First-principles data

When the gas-phase dissociative ionization e⁻ + Sn(OMe)3 → Sn(OMe)2⁺ (rearranged) + OCH3 + 2 e⁻ is calculated with ωB97M-V//ωB97X-D3(BJ) (remark: not checked against measurements), the thermodynamic threshold (T = 0 K) is 9.49 eV. When F⁺ fragment ion production via e⁻ + OsOF4 → OsOF3 + F⁺ + 2e⁻ in the gas phase is calculated with r2SCAN-D4//ωB97X-D3(BJ) (remark: not checked against measurements), the thermodynamic threshold (T = 0 K) is 21.35 eV. We ran r2SCAN-D4//ωB97X-D3(BJ) on the gas-phase dissociative electron attachment e⁻ + Rh(Me-amd)(C2H4)2 → Rh(Me-amd)(C2H4)⁻ + C2H4 (Me-amd: N,N'-dimethylacetamidinato) (remark: not checked against measurements) and found that its thermodynamic threshold (T = 0 K) is 1.05 eV. When the gas-phase dissociative electron attachment e⁻ + Sn(OH)(dmamp) → Sn(dmamp)⁻ (rearranged) + OH (dmamp: 1-dimethylamino-2-methyl-2-propoxo) is calculated with B2GP-PLYP-D3(BJ)//ωB97X-D3(BJ) (remark: not checked against measurements), the thermodynamic threshold (T = 0 K) is 3.84 eV.